Calculated properties

formula	symmetry	case	method	remark	result
amorphous InGaZnO_x (In/Ga/Zn molar ratio 5/1/3)	-	hydroxyl's O at interstitial H (charge +1)	LAK with a full core hole on r2SCAN geometries	such values missed their lab check; a learned potential made the glass; some sites aren't minima in HSE06; some sites include a lasting rearrangement of the glass	E$_{onset}$(defect) − E$_{onset}$(defect-free) for the O K edge of the same atom, averaged over 25 sites 1.94 eV; shift of the O K-edge absorption threshold with respect to the same atom in the absence of the defect, minimum across 25 sites 1.47 eV; maximum signed shift among 25 sites of the O K-edge NEXAFS onset from that of the same atom in the defect-free cell 2.38 eV; SD (1σ) of the shift in O K-edge XANES onset energy over 25 sites 0.27 eV; O K-edge onset shift relative to the same atom without the defect, averaged over the 8 sites bonded to 2 In and 1 Zn 2.03 eV; average defect-induced shift in the absorption onset of the O K edge, same atom with and without the defect, for the 7 absorbing sites bonded to 3 In 1.81 eV
gas-phase dissociative ionization e⁻ + Mo(NCMe)2 → Mo(NCMe)⁺ (rearranged) + MeCN + 2 e⁻	-	NCMe: acetonitrile	PBE0-D3(BJ)//ωB97X-D3(BJ)	not checked against measurements	thermochemical threshold at 0 K 7.49 eV
gallium zinc oxide (amorphous, 1 Ga per 1 Zn)	-	O atom (neighbours Ga at 1.84 Å (which has 4 O), Ga at 1.86 Å (4 O), Zn at 1.98 Å (4 O)), sample 7, generated by quenching, no defect introduced, smeared by 1 eV, energy axis anchored to the peak position measured for ZnO	r2SCAN with half a core hole	not checked against measurements; a learned potential made the glass	O K-edge XANES peak height (absolute cross section, peak 1 of 2) 0.90 Mb; σ$_{abs}$ at O K-edge peak 2 of 2 1.41 Mb
Co	#225	free-standing [111] nanowire (d = 0.47 nm), 10 atoms/cell, 300 K, I ∥ wire axis	RPBE on rescaled PBEsol geometries	not checked against measurements; partly reconstructed from the ideal cut; a lower magnetic state may have been missed	G$_{ball}$ (ΔE$_{F}$ = -0.2 eV) 2.82 G₀; G$_{ball}$ (ΔE$_{F}$ = -0.1 eV) 2.33 G₀; G$_{ball}$ (ΔE$_{F}$ = +0.1 eV) 2.79 G₀; G$_{ball}$ (ΔE$_{F}$ = +0.2 eV) 2.52 G₀
bare, unpassivated (100) TiN	-	Br atom (bonded to Ti of the surface) of adsorbed atomic Br, adsorbate coverage of 0.86 per nm²	r2SCAN on r2SCAN+rVV10 geometries	-	initial-state Bader charge of Br (no core hole) -0.70 e; Bader atomic charge q(Br) in the core-hole final state, hole charge counted -0.01 e; number of electrons gained by the adsorbate on core-hole formation from Bader analysis, which overestimates the charge transfer 0.32
InGaZnO$_{4}$	#10	tungsten replacing indium complexed with hafnium replacing indium, ordered cations, on the In site with 6 O neighbours (mean 2.19 Å) and the In site with 6 O neighbours (mean 2.19 Å), spin 1 μB at q = +3 and 2 μB at q = +2, metastable configuration at q = +2	HISS	the pair isn't bound at some charges	generalized coordinate change ΔQ, charge states +3/+2 2.10 amu^½ Å; largest single-atom relaxation between charge states +3 and +2 0.14 Å
amorphous InGaZnO_x (In/Ga/Zn molar ratio 2/1/1)	-	O atom (neighbours Ga at 1.83 Å (which has 4 O), Zn at 2.05 Å (4 O), In at 2.10 Å (6 O), Ga at 2.25 Å (5 O)), sample 6, generated by quenching, no defect introduced, smeared by 1 eV, energy axis anchored to the peak position measured for ZnO	r2SCAN with half a core hole	not checked against measurements; a learned potential made the glass	O K-edge XANES peak height (absolute cross section, peak 1 of 2) 1.08 Mb; σ$_{abs}$ at O K-edge peak 2 of 2 1.25 Mb
short-circuited Ru(0001)/Pca2_1-ZrO$_{2}$(111)/Ru(0001) heterostructure	-	6 cation planes thick, hcp Ru strained to fit the film, abrupt single-domain model, polarization counted from cubic fluorite, polarized from bottom to top, with one O vacancy just above cation plane 4 from the bottom (by its place in the cubic fluorite), on a site that is threefold in the bulk, one per 46 Å², neutral cell, planes counted from the interface that the polarization points away from	r2SCAN+rVV10	not checked against measurements	out-of-plane polar shift between the cation and anion sublattices at cation layer 1 0.12 Å; out-of-plane polar shift between the cation and anion sublattices at cation layer 2 0.15 Å; out-of-plane polar shift between the cation and anion sublattices at cation layer 3 0.14 Å; out-of-plane polar shift between the cation and anion sublattices at cation layer 4 0.16 Å; out-of-plane polar shift between the cation and anion sublattices at cation layer 5 0.28 Å; out-of-plane polar shift between the cation and anion sublattices at cation layer 6 0.33 Å
reaction Si3H8* → SiH3SiHSiH3* + H* on Si-terminated C54-TiSi2(111) precovered with 3.9 (Cp) per nm²	-	1.82 nm² of surface per periodic cell	RPBE//rev-vdW-DF2	the layer has a lower arrangement that the search missed; the surface itself rearranges; the layer rearranges into a higher form than its reference, and a lower one may exist; the barrier may be too low, as DFT didn't follow the whole path; the clean surface was searched harder than the layer; it binds differently on the clean surface; the clean surface's cell may differ in width; the clean surface's value is doubtful	E$_{TS}$(covered) − E$_{TS}$(clean), both relative to the gas phase 2.70 eV
Ta$_{3}$N$_{5}$	#63	iridium replacing tantalum, 8f Wyckoff site, 6 N neighbours, mean distance 2.09 Å	r2SCAN meta-GGA	-	nearest-neighbour Ir–N distance, charge state +3 2.01 Å; Δr(Ir) from the lattice site, q = +3 0.13 Å; nearest-neighbour Ir–N distance, charge state -1 2.03 Å; Δr(Ir) from the lattice site, q = -1 0.07 Å; nearest-neighbour Ir–N distance, charge state -2 2.04 Å; Δr(Ir) from the lattice site, q = -2 0.06 Å
rock-salt MgO	-	magnesium vacancy complexed with scandium replacing magnesium, charge 0, spin 1/2, about Cs symmetry, nucleus: O with 6 Mg at 2.08 to 2.15 Å, 2.94 Å from the atom with the most spin	r2SCAN on HSE06 geometries	HSE06, which gave the structure, may spread the hole too far	nuclear quadrupole coupling constant of ¹⁷O -0.61 MHz; net unpaired spin inside the atomic Voronoi polyhedron 0.028 electrons
alpha-Al$_{2}$O$_{3}$	-	zinc replacing aluminum complexed with lanthanum replacing aluminum, charge 0, spin 1/2, about C1 symmetry, nucleus: Al with 6 O at 1.85 to 1.98 Å, 1.85 Å from the atom with the most spin	DD-PBE0 on HSE06 geometries	the sign means little, as η is near 1	aluminum-27 nuclear quadrupole coupling eQV_zz/h 2.47 MHz
luzonite Ga$_{0.75}$Al$_{0.25}$As	-	rhenium replacing gallium, ordered phase of the alloy	HSE06 hybrid DFT	spin-orbit coupling matters here, and is left out; less sure for a partly filled d or f shell; a charge may not be stable	acceptor ionization energy (0/-) 1.65 eV; transition level ε(0/-) measured down from the CBM 0.02 eV
wurtzite GaN	#186	beryllium in an interstitial position complexed with phosphorus replacing nitrogen, charge +1, spin 1/2, about Cs symmetry, nucleus: Ga with 4 N at 1.94 to 2.09 Å and 1 Be at 2.40 Å, 2.4 Å from the atom with the most spin, mean of 2 alike	r2SCAN on HSE06 geometries	this charge is never the stable one	⁶⁹Ga quadrupole coupling constant 29.7 MHz; net unpaired spin inside the atomic Voronoi polyhedron 0.046 electrons
a 3-atom Pd cluster on Ir(111)	-	lowest form found, unreacted with the surface	DFT (PBEsol)	the same calculation in r2SCAN+rVV10 missed its lab check	energy gain per atom on clustering of isolated adatoms (positive if clustering is favorable) 0.21 eV; energy required to detach a single atom from the cluster onto the bare surface as an isolated adatom 0.42 eV; E$_{form}$ per atom (vs. bulk metal) 0.27 eV; E$_{b}$ = (E$_{slab}$ + n E$_{atom}$ − E$_{cluster}$/slab)/n 4.18 eV
HfZrO4	Pc	W on Hf's site next to a vacancy of Hf, polar orthorhombic phase, Hf and Zr in alternate (001) planes, charge -3, spin 1/2, about C1 symmetry, nucleus: Zr with 7 O at 2.03 to 2.26 Å, 3.42 Å from the atom with the most spin	PBEsol on HSE06 geometries	-	net unpaired spin inside the atomic Voronoi polyhedron 0.015 electrons